First-principles data

hybrid DFT (HSE06) run on missing nitrogen atom with 2 added fluorine atoms near the GaN(11̄00)/SiO₂ interface, distance from interface 1 into the GaN: 0.5 Å (remark: one site in one model; the defect moves or rebonds away from this site; includes a wider rearrangement of the stack; not checked against measurements) finished: binding energy (positive if bound) relative to 2 separate atoms of interstitial F 5.2 Å into the GaN (Fermi level at the VBM of GaN) = 8.57 eV, binding energy (positive if bound) relative to 2 separate atoms of interstitial F 5.2 Å into the GaN (Fermi level at mid-gap of GaN) = 8.57 eV